Calculated properties

At the r2SCAN+rVV10 level, a surface Mo atom (bonded to 14 Mo; 3.4 Å below the surface's top heavy atom; one of 16 alike) of Mo(110)-(2×1)-O (θ = 1/2, 3-fold hollow sites) shows a minimum Mo–Mo bond length of 2.71 Å and a Mo-Mo bond length (max) of 3.15 Å.